Computed values

According to r2SCAN on r2SCAN+rVV10 geometries, an O atom (in C3CoO3; bonded to C, and to Ti of the surface; O-C 1.18 Å, O-surface Ti 2.43 Å) of reacted Co(CO)3(NO) (split into C3CoO3 (on Si and Ti), N (on Si and Ti) and O (on Si and Ti)) on bare (001) surface of C54-TiSi$_{2}$ (areal coverage of 0.64 per square nanometer) (remark: the thin slab distorts; the surface is metastable, as it has a lower form; other products may be lower) has an initial-state Bader charge of O (no core hole) of -1.22 e, a q$_{Bader}$(O) with the core hole (hole charge included) of -0.78 e and a number of electrons gained by the adsorbate on core-hole formation from Bader analysis, which overestimates the charge transfer of 0.82.

According to r²SCAN, vanadium diffusing by the vacancy mechanism in Zr in P6$_{3}$/mmc (occupying the Zr lattice site, associated with a missing Zr atom) (remark: not checked against measurements) has a migration energy in the (001) plane of 0.68 eV, an upper bound on the migration barrier for three-dimensional diffusion of 0.73 eV, a highest saddle-point energy for solute jumps, relative to the most stable solute–vacancy pair of 0.68 eV and a vacancy–solute binding energy, positive for attraction of 0.09 eV.